Calculated properties

Ba5Ni4CO13 [Pm] by DFT-r2SCAN → net spin moment 0.2 μB per atom
La2Rh3Ni2C4 [Fmmm] by DFT-PBE → net spin moment 0.0 μB per atom
TaTiO4 [P-4m2, no. 115], same cell size and shape as ScTaO4 by DFT-PBE → net spin moment 0.1 μB per atom
MnCl2 [C2/m, no. 12], -3% (001) biaxial strain by DFT-r2SCAN → net spin moment 0.0 μB per atom